{"formula": "cubic Al3Cr2O12Y3", "sg": "Ia-3d", "xc": "r2SCAN+U", "energy release (−ΔE) for reaction with water ice [eV per molecule]": 0.08}
{"formula": "tetragonal CrNbO4 (chromium niobate)", "sg": "I4_1md", "xc": "r2SCAN+U", "energy release (−ΔE) for reaction with water ice [eV per molecule]": 0.09}
{"formula": "Sr3Cr2Si3O12", "sg": "Ia-3d", "xc": "r2SCAN+U", "remark": "the crystal is unstable", "energy release (−ΔE) for reaction with water ice [eV per molecule]": 1.05}
{"formula": "rock-salt barium oxide", "sg": "Fm-3m", "xc": "r2SCAN", "energy release (−ΔE) for reaction with water ice [eV per molecule]": 1.04, "first-step mass uptake from ice [%]": 11.7}